Q: What does GGA-PBE give for PtNiGeSi [P21/m]?
A: The volume is 15 Å³/atom.

Task: estimate the GGA-PBEsol result for rhombohedral In2AlGaO6 [R3].
Answer: formation energy -2.0 eV/atom

Q: What does revPBE give for hexagonal GdCl3 (0001) [P63/m] (8.1 Å slab)?
A: The largest spin moment on one atom is 6.929 μB.

Task: estimate the GGA-PBE result for L10 MnGa (110) [P4/mmm] (9.6 Å slab).
Answer: surface energy 1.4 J/m2

Q: What does PET-OMat-S+D3(BJ) (machine-learned potential) give for K2Ag2TiTe4 [P42/mcm]?
A: The volume is 31 Å³/atom.

Task: estimate the r²SCAN result for monoclinic NaSb (001) [P21/c] (5.5 Å slab).
Answer: surface energy 0.2 J/m2

Task: estimate the PW91 result for a 2D form of WVSe2S2 (remark: doubtful).
Answer: density of states within about 0.4 eV of the Fermi level 0.515 states/eV per atom

Q: What does GGA-PBEsol give for orthorhombic HfTiN (010) [Pmn21] (10.3 Å slab)?
A: The density of states within about 0.2 eV of the Fermi level is 0.926 states/eV per atom.

Q: What does vdW-DF2 give for Sb substituting for Te (next to 1 Cd and 3 Hg) in Be2Cd2HgTe5 [Cm] (1 in 15) (remark: doubtful: the moment doesn't fit the electron count, so bands are partly filled on this k-mesh)?
A: The calculated widest gap near the Fermi level is 0.566 eV and the calculated gap between filled and empty levels is 0.000 eV.

Task: estimate the AM05 result for trigonal CoAl2 (11-20) [P-3m1] (6.9 Å slab) (remark: doubtful: it includes the strain energy of another functional's geometry).
Answer: surface energy 1.9 J/m2

Task: estimate the PET-OMat-S (machine-learned potential) result for Li substituting for Mg in MgAg3 [I4/mmm] (1 in 8).
Answer: substitution energy 0.1 eV

Task: estimate the GGA-PBEsol result for v_Al^{×} (site 4 of 4) in monoclinic Ga4Al4P3As5 [Pm] (32 atoms per supercell, pure elements as reference) (remark: doubtful).
Answer: formation energy 4.3 eV